Simulation summary

## ordered In0.25Ga0.25Al0.5N (space group Pm), In(Ga)^0, 32-atom cell
r2SCAN results
mean outward shift of the defect site's first shell of neighbours: 0.154 Å
largest shift of a host atom: 0.162 Å

## InGa2As2Sb (space group Cm), V(Ga)^0, under -1% of biaxial strain in the (001) plane (on the ordered crystal's own axes), 30-atom cell
PBEsol results
mean outward shift of the defect site's first shell of neighbours: -0.335 Å
largest shift of a host atom: 0.651 Å

## BiSb3Te6 (space group Cm), V(Te)^0 (site 4 of 6), 30-atom cell
PBE+D3(BJ) results
mean outward shift of the defect site's first shell of neighbours: -0.207 Å
largest shift of a host atom: 0.276 Å

## Ga7AlP2As6 (space group R3), neutral Al-on-Ga antisite (site 2 of 3), 32-atom cell
PBEsol results
mean outward shift of the defect site's first shell of neighbours: 0.000 Å
largest shift of a host atom: 0.013 Å

## Mg2AgZn (space group Fm-3m), Mg(Zn)^0, 32-atom cell
PBE results
mean outward shift of the defect site's first shell of neighbours: 0.092 Å
largest shift of a host atom: 0.092 Å

## cubic zinc monosulfide, V(Zn)^0, 32-atom cell
LDA results
mean outward shift of the defect site's first shell of neighbours: -0.116 Å
largest shift of a host atom: 0.116 Å

## Al2Ga2PAs3 (space group Pm), neutral Al vacancy (next to 4 As), 32-atom cell
PBEsol results
mean outward shift of the defect site's first shell of neighbours: -0.230 Å
largest shift of a host atom: 0.241 Å

## NbWS3Se (space group P1), V(S)^0 (site 6 of 6), 24-atom cell
r2SCAN+D3(BJ) results
mean outward shift of the defect site's first shell of neighbours: -0.147 Å
largest shift of a host atom: 0.194 Å